[DFT (LDA)] HfS2 (P63/mmc) (remark: doubtful: it includes the strain energy of another functional's geometry): ΔE vs. 1T structure = 212.7 meV/atom